{"formula": "HgMgSeTe", "sg": "#160", "case": "(11-20) slab, slab thickness = 13.5 Å", "xc": "PBEsol", "ionisation energy [eV]": 5.3}